With PBEsol on HSE06 geometries, we obtain for a Mn_i center in diamond cubic Si (Fd-3m) (charge +1, spin 2, about C3v symmetry, nucleus: Mn with 10 Si at 2.40 to 2.78 Å, part of the defect and with the most spin) a net unpaired spin inside the atomic Voronoi polyhedron of 3.019 electrons.